Simulation summary

Ag diffusion along the coincidence interface of Cu(111) with Ta-terminated WC-type TaN(0001), 4:3 coincidence cell, rotation angle 30°, TaN strained by -0.6% and -0.6% / RPBE (remark: the same calculation in r2SCAN missed its lab check; an idealized interface) / migration barrier of the pair of substitutional Ag and a vacancy on Cu sites (along [-101]) 0.64 eV / migration barrier of the pair of substitutional Ag and a vacancy on Cu sites (along [1-21]) 0.64 eV